[vdW-DF-C09] layered LiCoO2 (space group R-3m), neutral Li interstitial, 28-atom cell (remark: doubtful: the moment doesn't fit the electron count, so bands are partly filled on this k-mesh): net spin moment of the cell = 0.797 μB, largest spin moment on one atom = 0.132 μB
[DFT-PBEsol] monoclinic Mg₂CdZnS₄ (space group Pm, no. 6), substitutional P on the S site (next to 3 Mg and 1 Zn), 1 out of 16 (remark: doubtful): net spin moment of the cell = 1 μB
[DFT-PBEsol] monoclinic Ga₂Al₂SnO₈ (space group C2/m, no. 12), neutral Ga monovacancy, cell size N_atoms = 39: net spin moment of the cell = 3 μB, largest spin moment on one atom = 0.611 μB
[SCAN] monoclinic CdMg₃F₈ (space group C2/m, no. 12), substitutional O on the F site (site 3 of 3), dopant: O, 12.5%: net spin moment of the cell = 1 μB, largest spin moment on one atom = 0.543 μB
[PW91] trigonal GaAlN₂ (space group P3m1, no. 156), neutral Ga monovacancy, cell size N_atoms = 36: net spin moment of the cell = 3 μB, largest spin moment on one atom = 0.638 μB
[DFT-PBEsol] rhombohedral InSc₃O₆ (space group R3, no. 146), substitutional Pb on the In site, 1 out of 4: net spin moment of the cell = 1 μB, largest spin moment on one atom = 0.235 μB
[DFT (LDA)] monoclinic Ge₅SiN₈ (space group Pm, no. 6), neutral Ge monovacancy (site 4 of 5), cell size N_atoms = 28: net spin moment of the cell = 4 μB, largest spin moment on one atom = 1.089 μB
[revPBE+D3(BJ)] rhombohedral In₄P₃As (space group R3m, no. 160), substitutional Si on the As site, 1 out of 4 (remark: doubtful: the moment doesn't fit the electron count, so bands are partly filled on this k-mesh): net spin moment of the cell = 0.557 μB, largest spin moment on one atom = 0.071 μB